Relaxed structures from a DFT study of an ordered monolayer of the carboxylic acid C13H23F3O2 (R-COOH → RCOO* + ½ H2, R = 12,12,12-trifluorododecyl) on bare NiAl(110)

They can include metastable forms, forms that only their symmetry keeps from distorting, and reference structures, such as a clean host or a free molecule. Many lattices were held, and may come from another functional. Learned potentials proposed many of the starting structures, and made any amorphous part.

A slab (8 Al, 13 C, 3 F, 22 H, 8 Ni and 2 O atoms), relaxed in rev-vdW-DF2 with the first 8 atoms held:
56
Lattice="-2.8575 4.0411 0 -2.8575 -4.0411 0 0 0 42" pbc="T T F"
Ni -2.857 -2.02 1
Al -4.286 0 1
Al -1.429 0 1
Ni -2.857 2.021 1
Al -1.429 -2.021 3.021
Ni -2.857 0 3.021
Ni 0 0 3.021
Al -1.429 2.021 3.021
Al -4.284 0.003 5.018
Al -1.433 0.003 5.009
Ni -2.859 2.023 5.041
Ni -2.856 -2.021 5.136
Ni -2.849 0.038 6.895
Ni -2.869 4.021 6.882
Al -4.296 -1.988 7.35
Al -1.422 -2.004 7.387
O -3.995 -2.133 9.223
O -1.735 -2.174 9.266
C -2.881 -2.346 9.815
H -5.258 0.139 11.122
H -2.068 0.352 11.071
C -2.915 -2.923 11.205
C -1.459 0.939 11.782
H -2.269 -2.308 11.86
H -1.961 1.922 11.857
H -3.464 -0.507 13.041
H -0.941 -0.726 13.063
C -1.44 0.26 13.15
C -2.835 0.07 13.747
H -3.328 1.057 13.849
H -0.816 0.846 13.853
H -2.33 -1.618 15.002
H -1.991 2.654 15.006
C -2.821 -0.629 15.105
C -4.212 -0.816 15.71
H -2.187 -0.055 15.809
H -4.701 0.172 15.82
H -3.705 -2.513 16.952
H -3.364 1.763 16.991
C -4.19 -1.522 17.064
C -2.718 2.335 17.685
H -3.546 -0.954 17.765
H -3.202 3.325 17.801
H -2.189 0.644 18.927
C -2.667 1.636 19.042
H -4.681 0.829 19.06
C -4.04 1.467 19.694
H -2.009 2.207 19.723
H -1.682 -1.592 19.761
H -3.475 -0.155 21.037
F -0.46 0.053 21.071
C -3.915 0.853 21.09
H -3.256 1.461 21.731
C -2.368 -3.317 21.818
F -2.928 -2.1 22.117
F -5.107 0.044 22.99

A slab (8 Al, 13 C, 3 F, 22 H, 8 Ni and 2 O atoms), relaxed in rev-vdW-DF2 with the first 8 atoms held:
56
Lattice="-2.8575 4.0411 0 -2.8575 -4.0411 0 0 0 42" pbc="T T F"
Ni -2.857 -2.02 1
Al -4.286 0 1
Al -1.429 0 1
Ni -2.857 2.021 1
Al -1.429 -2.021 3.021
Ni -2.857 0 3.021
Ni 0 0 3.021
Al -1.429 2.021 3.021
Al -4.286 0.001 5.011
Al -1.428 -0.001 5.018
Ni -2.854 2.021 5.036
Ni -2.86 -2.02 5.136
Ni -2.864 0.03 6.889
Ni -2.849 4.012 6.892
Al -4.278 2.023 7.349
Al -1.435 2.014 7.392
O -1.715 -1.981 9.22
O -3.979 -2.016 9.281
C -2.831 -1.97 9.849
H -2.737 0.327 11.121
C -2.762 -1.838 11.344
H -1.725 -2.045 11.64
H -3.421 -2.591 11.813
C -3.155 -0.426 11.817
H -4.253 -0.317 11.77
H -2.67 1.986 13.108
H -1.532 -0.286 13.223
C -2.633 -0.175 13.232
C -2.982 1.192 13.816
H -3.006 -0.966 13.913
H -4.08 1.288 13.916
H -5.215 -0.442 15.079
H -1.224 1.34 15.064
C -2.322 1.437 15.172
C -2.648 2.797 15.786
H -0.886 -1.15 15.915
H -2.625 0.638 15.877
H -3.717 -1.105 16.995
C -4.813 -1.014 17.128
H -4.842 1.15 17.075
C -5.135 0.335 17.766
H -2.24 2.216 17.829
H -0.516 0.427 17.896
H -3.353 0.441 18.993
H -1.565 -1.342 19.148
C -4.449 0.531 19.116
C -1.925 -2.175 19.78
H -4.744 -0.291 19.796
H -3.02 -2.068 19.854
H -3.063 1.958 21.125
F -1.404 0.312 21.214
C -4.163 1.966 21.175
H -4.465 1.111 21.799
C -1.702 -0.84 21.925
F -3.048 -0.797 22.184
F -1.063 -0.724 23.12

A slab (8 Al, 13 C, 3 F, 22 H, 8 Ni and 2 O atoms), relaxed in rev-vdW-DF2 with the first 8 atoms held:
56
Lattice="-2.8575 4.0411 0 -2.8575 -4.0411 0 0 0 42" pbc="T T F"
Ni -2.857 -2.02 1
Al -4.286 0 1
Al -1.429 0 1
Ni -2.857 2.021 1
Al -1.429 -2.021 3.021
Ni -2.857 0 3.021
Ni 0 0 3.021
Al -1.429 2.021 3.021
Al -4.283 0.003 5.039
Al -1.432 0.003 4.991
Ni -2.859 2.024 5.036
Ni -2.855 -2.021 5.137
Ni -2.804 0.036 6.897
Ni -0.053 -0.019 6.884
Al -4.297 -1.961 7.345
Al -4.277 2.008 7.394
O -3.995 -2.009 9.213
O -1.752 -2.294 9.28
C -2.913 -2.361 9.809
H -0.989 0.272 11.008
C -3.104 -2.963 11.174
H -4.176 -0.12 11.204
H -3.631 -2.214 11.79
H -3.125 1.963 11.791
C -4.744 0.522 11.9
C -3.804 1.541 12.552
H -5.133 -0.136 12.695
H -1.536 -1.654 12.955
H -2.493 0.003 13.316
H -4.084 -1.934 13.733
C -3.025 0.894 13.701
H -3.754 0.507 14.439
C -2.022 1.784 14.428
H -2.521 2.714 14.764
H -0.959 0.125 15.318
H -2.337 -1.906 15.53
C -1.375 1.1 15.633
C -3.13 -2.104 16.277
H -2.152 0.864 16.385
H -3.538 -1.111 16.548
H -4.929 0.318 17.25
H -3.481 2.345 17.438
C -2.51 -2.743 17.519
C -1.44 -1.867 18.167
H -3.304 -2.966 18.256
H -1.864 -0.868 18.381
H -1.725 2.437 19.24
H -3.38 0.555 19.286
C -3.72 1.592 19.459
C -2.551 2.431 19.97
H -2.861 3.474 20.129
H -4.504 1.545 20.234
F -1.554 0.639 21.197
C -1.98 1.949 21.278
F -3.743 -1.354 21.642
F -2.873 2.008 22.298

A slab (20 Al, 26 C, 6 F, 44 H, 20 Ni and 4 O atoms), relaxed in rev-vdW-DF2 with the first 20 atoms held:
120
Lattice="2.8575 8.0821 0 -5.7149 4.0411 0 0 0 42" pbc="T T F"
Ni -2.857 2.021 1
Ni 0 2.021 1
Al -4.286 4.041 1
Al -1.429 4.041 1
Al 1.429 4.041 1
Ni -2.857 6.062 1
Ni 0 6.062 1
Al -1.429 8.082 1
Al 1.429 8.082 1
Ni -2.858 10.103 1
Ni 0 0 3.021
Al -1.429 2.021 3.021
Ni -2.857 4.041 3.021
Ni 0 4.041 3.021
Al -4.286 6.062 3.021
Al -1.429 6.062 3.021
Al 1.429 6.062 3.021
Ni -2.857 8.082 3.021
Ni 0 8.082 3.021
Al -1.429 10.103 3.021
Ni -0.005 2.017 5.024
Al -4.292 4.046 5.011
Al -1.434 4.043 5.033
Ni -2.85 6.067 5.02
Al -4.274 8.083 5.011
Al -1.435 8.083 5.022
Al 1.436 8.085 5.033
Ni 0.008 6.056 5.122
Ni -2.854 10.104 5.075
Ni -0.014 10.111 5.128
Ni -5.689 4.041 6.93
Ni 0.027 4.029 6.876
Ni -2.891 4.069 6.896
Ni -2.854 8.096 6.927
Ni -0.015 8.083 6.881
Al -4.281 6.076 7.191
Al -1.394 2.036 7.32
Al -1.464 6.074 7.381
Al 1.445 6.094 7.371
Al -1.437 10.107 7.423
O -1.668 2.067 9.189
O -1.149 5.792 9.248
O 1.104 5.933 9.232
O -1.062 9.996 9.297
C -0.005 5.644 9.806
C 0.098 9.968 9.836
H 0.997 3.199 10.558
H 1.452 7.917 10.855
H -3.577 8.505 11.016
C 0.061 5.048 11.188
H -0.493 1.253 11.339
C 1.177 3.999 11.301
C 0.22 9.637 11.302
H -0.927 4.624 11.425
C 1.45 8.761 11.569
H -0.714 9.143 11.618
H -2.575 2.505 11.869
H 0.244 5.869 11.908
H -3.429 5.617 12.116
H -3.099 10.48 12.44
H -2.341 6.933 12.567
C -4.44 7.442 12.703
C -3.294 6.439 12.848
H -4.934 3.744 12.945
H 0.32 2.907 12.969
C 1.519 8.219 12.993
H 0.573 7.699 13.246
C -3.022 11.298 13.183
H 1.409 4.215 13.443
H -1.258 0.973 13.716
H -2.113 4.058 13.721
H -1.873 8.903 14.041
H -1.062 5.399 14.192
C -3.177 5.867 14.262
C -2.014 4.891 14.446
H -4.124 5.36 14.531
H -0.826 10.24 14.533
C -2.938 10.708 14.588
H 1.823 6.157 14.832
C -1.779 9.729 14.773
H -3.067 6.7 14.984
H -0.831 2.527 15.339
H -2.842 11.529 15.328
H -0.609 7.347 15.724
H 0.195 3.877 15.832
C -1.926 4.322 15.863
C -0.756 3.358 16.068
H -2.873 3.806 16.11
H 0.414 8.721 16.163
C -1.709 9.158 16.188
C -0.534 8.208 16.419
H -2.655 8.63 16.418
H -1.843 5.155 16.588
H -1.649 9.99 16.914
H -5.288 5.021 17.024
H 0.611 5.879 17.41
H -4.273 6.417 17.419
C -0.682 2.788 17.485
C 0.51 1.854 17.696
H -1.621 2.255 17.72
H 1.641 7.216 17.934
C -0.477 7.7 17.859
C 0.67 6.723 18.121
H -1.436 7.211 18.108
H -0.622 3.622 18.208
H -0.395 8.562 18.549
F -3.727 3.533 18.624
F -3.75 8.333 18.966
C -5.108 5.418 19.148
F -2.716 5.384 19.232
H -0.245 0.732 19.417
C -3.855 4.635 19.435
C 0.619 6.181 19.553
H -0.303 5.601 19.714
H 0.606 2.233 19.842
C 1.779 5.287 19.9
F -2.751 10.007 19.973
H 0.616 7.002 20.29
F -3.798 4.188 20.721
F 1.607 4.659 21.102

A slab (20 Al, 26 C, 6 F, 44 H, 20 Ni and 4 O atoms), relaxed in rev-vdW-DF2 with the first 20 atoms held:
120
Lattice="-8.5724 8.0821 0 -2.8575 -4.0411 0 0 0 42" pbc="T T F"
Ni -2.857 -2.02 1
Al -4.286 0 1
Al -1.429 0 1
Ni -8.572 2.021 1
Ni -5.715 2.021 1
Ni -2.858 2.021 1
Al -10.001 4.041 1
Al -7.144 4.041 1
Al -4.286 4.041 1
Ni -8.572 6.062 1
Al -4.286 -2.021 3.021
Al -1.429 -2.021 3.021
Ni -5.715 0 3.021
Ni -2.857 0 3.021
Ni 0 0 3.021
Al -7.144 2.021 3.021
Al -4.286 2.021 3.021
Ni -8.572 4.041 3.021
Ni -5.715 4.041 3.021
Al -7.144 6.062 3.021
Al -7.144 0.022 5.037
Al -4.308 -0.017 5.021
Al -1.469 -0.025 5.02
Ni -8.535 2.066 5.034
Al -7.073 4.067 4.973
Ni -2.903 -2.072 5.079
Ni -5.688 2.038 5.051
Ni -2.893 2.015 5.134
Al -10.012 4.04 5.102
Ni -8.582 6.059 5.15
Ni -5.728 0.026 6.926
Ni -2.926 -0.046 6.916
Ni -8.33 4.087 6.857
Ni -0.188 -0.043 6.962
Ni -5.681 4.073 6.987
Al -7.107 2.03 7.213
Al -7.055 6.126 7.205
Al -1.537 -2.084 7.267
Al -4.353 -2.018 7.368
Al -4.319 2.032 7.409
O -10.577 3.262 8.714
O -9.877 5.362 9.098
O -4.599 -2.09 9.26
O -4.004 1.931 9.29
C -9.892 4.125 9.402
C -2.866 1.833 9.867
H -7.984 3.66 10.042
H -6.501 5.561 10.166
C -8.999 3.627 10.499
H -2.977 -0.651 10.747
C -9.284 2.221 11.018
H -1.33 -0.101 11.062
C -2.835 1.443 11.317
H -8.984 4.376 11.307
C -2.372 -0.023 11.427
H -7.23 1.695 11.421
H -7.41 6.247 11.523
H -3.846 1.562 11.737
H -5.72 3.659 11.814
H -4.996 -1.939 11.865
C -8.19 1.744 11.972
H -2.546 -2.635 12.254
C -5.624 4.426 12.607
H -9.501 6.037 12.655
H -8.045 2.491 12.775
C -2.478 -0.557 12.853
C -1.989 -2 12.972
H -6.435 -0.126 13.082
H -6.605 4.467 13.121
H -3.531 -0.495 13.192
H -1.9 0.089 13.544
H -4.988 1.882 13.629
C -4.548 4.008 13.609
H -10.763 3.425 13.764
H -9.141 4.005 14.17
C -2.12 -2.581 14.378
H -7.267 0.778 14.35
C -4.847 2.707 14.353
C -10.203 4.056 14.483
H -3.179 -2.527 14.701
H -2.78 2.268 14.809
H -5.811 2.805 14.89
H -1.555 -1.949 15.092
C -3.747 2.34 15.348
H -7.562 5.429 15.322
H -4.062 0.195 15.406
H -8.799 1.966 15.737
C -10.345 3.48 15.89
C -7.008 6.076 16.031
C -3.991 1.042 16.116
H -3.623 3.169 16.073
H -8.55 7.582 16.2
H -1.913 0.724 16.628
H -4.969 1.095 16.631
H -9.791 4.12 16.603
H -7.267 3.431 16.99
C -2.894 0.765 17.143
H -3.07 -1.394 17.255
H -5.637 4.033 17.348
C -7.182 5.548 17.455
C -6.696 4.111 17.648
H -8.249 5.611 17.739
H -2.835 1.617 17.844
C -3.098 -0.526 17.938
H -6.641 6.212 18.156
H -4.096 -0.518 18.409
F -6.792 1.341 18.541
H -1.013 -0.607 18.578
F -10.516 5.016 18.947
C -2.022 -0.673 19.017
C -6.853 3.67 19.106
F -4.92 2.265 19.227
C -6.281 2.306 19.385
H -7.915 3.649 19.401
C -2.08 -1.966 19.778
H -2.099 0.138 19.759
H -6.338 4.37 19.784
F -3.26 -2.139 20.447
F -6.545 1.883 20.655
F -9.651 6.014 20.702

A slab (20 Al, 26 C, 6 F, 44 H, 20 Ni and 4 O atoms), relaxed in rev-vdW-DF2 with the first 20 atoms held:
120
Lattice="-8.5724 8.0821 0 -2.8575 -4.0411 0 0 0 42" pbc="T T F"
Ni -2.857 -2.02 1
Al -4.286 0 1
Al -1.429 0 1
Ni -8.572 2.021 1
Ni -5.715 2.021 1
Ni -2.858 2.021 1
Al -10.001 4.041 1
Al -7.144 4.041 1
Al -4.286 4.041 1
Ni -8.572 6.062 1
Al -4.286 -2.021 3.021
Al -1.429 -2.021 3.021
Ni -5.715 0 3.021
Ni -2.857 0 3.021
Ni 0 0 3.021
Al -7.144 2.021 3.021
Al -4.286 2.021 3.021
Ni -8.572 4.041 3.021
Ni -5.715 4.041 3.021
Al -7.144 6.062 3.021
Al -4.327 -0.024 5.021
Ni -8.547 2.04 5.046
Al -4.308 4.026 5.021
Al -9.931 4.068 4.973
Al -7.143 4.064 5.037
Ni -8.534 6.109 5.034
Ni -2.866 -2.021 5.15
Al -1.439 0 5.1
Ni -5.75 2.017 5.134
Ni -2.903 1.97 5.079
Ni -5.784 -0.045 6.916
Ni -11.188 4.087 6.856
Ni -5.728 4.07 6.926
Ni -3.043 -0.042 6.961
Ni -8.539 4.075 6.986
Al -9.913 6.124 7.203
Al -7.106 6.072 7.211
Al -4.393 -2.083 7.27
Al -7.177 2.034 7.408
Al -4.351 2.025 7.367
O -2.001 -0.784 8.707
O -4.147 -2.731 9.099
O -6.862 1.927 9.287
O -4.599 1.936 9.258
C -1.306 0.071 9.396
C -5.724 1.814 9.863
H -10.823 3.638 10.016
H -9.339 5.54 10.129
C -0.405 -0.438 10.481
H -5.867 -0.685 10.695
H -4.213 -0.162 11.02
C -9.263 6.234 10.987
H -0.382 0.302 11.295
C -5.697 1.397 11.303
C -5.253 -0.077 11.385
H -7.209 5.697 11.382
H -1.674 -1.867 11.494
H -6.706 1.519 11.726
H -8.558 3.621 11.757
H -4.992 2.035 11.865
C -8.169 5.744 11.935
H -2.594 1.342 12.164
H -3.832 -2.13 12.585
C -8.464 4.381 12.557
H -8.019 6.484 12.745
C -5.368 -0.634 12.802
C -4.894 -2.083 12.897
H -6.422 3.858 13.034
H -6.421 -0.567 13.139
H -9.447 4.418 13.068
H -4.785 -0.006 13.505
H -2.27 -0.712 13.641
H -7.847 1.828 13.566
C -7.394 3.951 13.559
H -0.644 -0.156 14.058
C -2.179 1.353 14.292
C -7.7 2.648 14.295
H -7.252 4.757 14.306
C -1.706 -0.099 14.372
H -3.238 1.412 14.612
H -5.636 2.197 14.748
H -8.664 2.747 14.832
H -4.467 -2.076 15.019
H -10.513 5.301 15.168
H -6.92 0.122 15.323
C -6.602 2.266 15.288
H -8.891 5.863 15.596
C -1.855 -0.698 15.768
C -9.957 5.934 15.888
C -6.854 0.961 16.041
H -6.476 3.088 16.02
H -2.917 -0.635 16.076
H -1.298 -0.074 16.493
H -7.834 1.009 16.55
H -4.779 0.64 16.561
H -10.237 3.276 16.816
C -5.762 0.674 17.071
H -3.085 2.554 17.155
H -8.605 3.864 17.19
C -10.14 5.388 17.303
C -9.666 3.946 17.484
H -2.635 -2.626 17.583
C -5.967 -0.627 17.85
H -5.708 1.518 17.783
H -9.597 6.04 18.014
H -4.107 3.416 18.323
F -6.905 5.211 18.349
H -3.879 -0.726 18.477
F -1.968 0.857 18.83
C -4.886 -0.789 18.921
C -9.835 3.493 18.937
F -7.905 2.086 19.078
C -9.268 2.127 19.212
H -8.043 7.513 19.222
H -9.327 4.188 19.625
H -4.956 0.015 19.671
C -2.089 1.951 19.67
F -3.265 1.781 20.348
F -6.699 5.732 20.473
F -3.937 -2.206 20.584

A slab (12 Al, 13 C, 3 F, 22 H, 12 Ni and 2 O atoms), relaxed in rev-vdW-DF2 with the first 12 atoms held:
64
Lattice="-5.7149 4.0411 0 -2.8575 -4.0411 0 0 0 42" pbc="T T F"
Ni -2.857 -2.02 1
Al -7.144 0 1
Al -4.286 0 1
Al -1.429 0 1
Ni -5.715 2.021 1
Ni -2.857 2.021 1
Al -4.286 -2.021 3.021
Al -1.429 -2.021 3.021
Ni -5.715 0 3.021
Ni -2.857 0 3.021
Ni 0 0 3.021
Al -4.286 2.021 3.021
Ni -2.849 -2.014 5.032
Al -7.15 -0.001 5.038
Al -4.276 0 5.03
Al -1.431 0.002 5.027
Ni -2.861 2.014 5.033
Ni -5.721 2.018 5.156
Ni -2.88 -4.021 6.919
Ni -5.705 -0.014 6.898
Ni -2.841 -0.001 6.947
Al -4.281 -2.01 7.195
Al -1.453 -2.019 7.427
Al -4.258 2.04 7.365
O -4.56 1.968 9.232
O -6.816 1.824 9.295
C -5.663 1.726 9.844
H -5.676 -0.877 10.548
H -4.027 -0.238 10.636
C -4.999 -0.257 11.164
C -5.554 1.181 11.239
H -6.544 1.196 11.72
H -4.862 1.814 11.822
H -3.331 -2.327 11.93
H -2.126 1.094 11.885
C -4.293 -2.318 12.481
C -4.828 -0.887 12.543
H -5.797 -0.883 13.081
H -1.409 -0.952 13.244
H -4.141 -0.266 13.152
H -5.463 3.695 13.315
C -0.722 -0.322 13.844
C -4.105 -2.93 13.868
H -2.213 1.133 14.413
H -3.413 -2.297 14.46
H -6.445 1.043 14.651
H -4.78 1.635 14.742
C -5.766 1.683 15.247
C -6.282 3.12 15.24
H -1.541 -0.885 15.762
H -5.603 3.758 15.839
H -5.836 -0.974 16.118
H -4.162 -0.399 16.204
C -5.148 -0.33 16.695
C -5.643 1.115 16.66
H -6.624 1.179 17.165
H -4.955 1.75 17.249
F -2.352 0.887 17.526
F -3.194 -2.306 17.732
C -5.043 -0.845 18.132
C -4.47 -2.231 18.23
H -6.034 -0.866 18.616
H -4.393 -0.191 18.735
F -4.416 -2.684 19.519

A slab (12 Al, 13 C, 3 F, 22 H, 12 Ni and 2 O atoms), relaxed in rev-vdW-DF2 with the first 12 atoms held:
64
Lattice="-5.7149 4.0411 0 -2.8575 -4.0411 0 0 0 42" pbc="T T F"
Ni -2.857 -2.02 1
Al -7.144 0 1
Al -4.286 0 1
Al -1.429 0 1
Ni -5.715 2.021 1
Ni -2.857 2.021 1
Al -4.286 -2.021 3.021
Al -1.429 -2.021 3.021
Ni -5.715 0 3.021
Ni -2.857 0 3.021
Ni 0 0 3.021
Al -4.286 2.021 3.021
Ni -2.849 -2.013 5.037
Al -7.143 -0.002 5.034
Al -4.283 -0.004 5.029
Al -1.433 0.002 5.027
Ni -2.865 2.011 5.037
Ni -5.717 2.02 5.152
Ni -2.867 -4.022 6.903
Ni -5.708 -0.025 6.909
Ni -2.857 -0.007 6.939
Al -4.286 -2.026 7.201
Al -1.455 -2.034 7.393
Al -4.263 2.013 7.371
O -4.585 2.095 9.229
O -6.845 2.064 9.265
C -5.706 2.168 9.843
H -4.91 -0.231 11.274
C -5.673 2.47 11.316
H -5.541 3.57 11.38
H -3.602 1.913 11.515
H -6.664 2.241 11.74
C -4.545 1.759 12.064
C -4.796 0.264 12.259
H -4.1 -2.462 12.52
H -2.735 -0.345 12.469
H -5.759 0.125 12.79
C -3.673 -0.405 13.052
H -4.419 2.236 13.051
C -3.947 -1.858 13.436
H -1.891 -2.485 13.707
H -0.488 -0.5 13.879
H -4.903 -1.912 13.994
H -3.489 0.18 13.976
C -2.836 -2.479 14.284
C -0.289 0.143 14.756
H -6.789 -0.416 15.045
H -5.286 1.504 15.081
H -2.641 -1.837 15.164
H -1.224 0.15 15.345
C -7.746 -0.474 15.601
C -5.158 2.116 15.995
H -4.426 -0.574 16.321
H -3.087 1.549 16.335
H -7.609 0.134 16.515
H -6.118 2.059 16.536
C -4.056 1.506 16.863
C -4.372 0.055 17.226
F -2.089 -0.543 17.633
H -5.348 -0.012 17.732
H -3.942 2.096 17.788
C -3.365 -0.578 18.15
F -3.65 -1.9 18.375
F -3.311 0.037 19.366

A slab (12 Al, 13 C, 3 F, 22 H, 12 Ni and 2 O atoms), relaxed in rev-vdW-DF2 with the first 12 atoms held:
64
Lattice="-5.7149 4.0411 0 -2.8575 -4.0411 0 0 0 42" pbc="T T F"
Ni -2.857 -2.02 1
Al -7.144 0 1
Al -4.286 0 1
Al -1.429 0 1
Ni -5.715 2.021 1
Ni -2.857 2.021 1
Al -4.286 -2.021 3.021
Al -1.429 -2.021 3.021
Ni -5.715 0 3.021
Ni -2.857 0 3.021
Ni 0 0 3.021
Al -4.286 2.021 3.021
Ni -2.866 -2.03 5.034
Al -7.146 0.003 5.029
Al -4.287 -0.002 5.034
Al -1.425 -0.004 5.028
Ni -5.705 2.028 5.04
Ni -2.858 2.018 5.153
Ni -5.719 0.022 6.911
Ni -2.852 -0.022 6.906
Ni 0 0 6.94
Al -1.429 -2.02 7.195
Al -4.26 -2.015 7.388
Al -4.31 2.025 7.383
O -3.987 1.972 9.246
O -4.583 -2.069 9.259
C -2.859 1.913 9.852
H -2.892 -1.886 11.27
H -1.481 0.112 11.286
C -2.893 1.751 11.346
H -3.859 1.277 11.586
H -5.795 -1.27 11.778
C -1.72 0.966 11.946
C -3.307 -2.27 12.218
H -7.684 0.079 12.311
H -6.212 2.102 12.511
H -3.566 -1.384 12.833
H -2.067 0.53 12.899
C -2.264 -3.112 12.956
C -6.731 1.691 13.398
H -5.427 -0.026 13.605
H -2.738 -3.566 13.849
H -3.992 2.025 13.861
H -1.32 -1.472 14.002
C -5.762 0.835 14.216
C -4.538 1.598 14.72
H -4.619 -2.287 14.987
H -3.343 -0.187 14.995
H -6.298 0.394 15.077
H -4.869 2.46 15.328
C -3.584 0.739 15.553
C -2.289 1.463 15.916
H -2.358 -2.419 16.196
H -1.091 -0.313 16.287
H -5.39 -1.637 16.438
H -4.1 0.419 16.478
C -1.349 0.634 16.794
C -2.925 -2.64 17.117
H -3.161 -1.677 17.597
F -7.327 -0.554 17.557
H -1.859 0.365 17.735
C -7.706 0.675 18.049
F -6.547 1.379 18.251
F -2.544 -3.59 19.274

A slab (12 Al and 12 Ni atoms), relaxed in rev-vdW-DF2 with the first 12 atoms held:
24
Lattice="-5.7149 4.0411 0 -2.8575 -4.0411 0 0 0 42" pbc="T T F"
Ni -2.857 -2.02 1
Al -7.144 0 1
Al -4.286 0 1
Al -1.429 0 1
Ni -5.715 2.021 1
Ni -2.857 2.021 1
Al -4.286 -2.021 3.021
Al -1.429 -2.021 3.021
Ni -5.715 0 3.021
Ni -2.857 0 3.021
Ni 0 0 3.021
Al -4.286 2.021 3.021
Ni -2.855 -2.022 5.033
Ni -5.715 2.02 5.043
Ni -2.857 2.021 5.032
Al -7.143 0 5.065
Al -4.285 0 5.066
Al -1.428 0 5.064
Ni -5.714 0.003 7.002
Ni -2.855 0.001 7.003
Ni -0.001 -0.002 7.002
Al -4.285 -2.019 7.192
Al -1.431 -2.022 7.197
Al -4.282 2.023 7.194
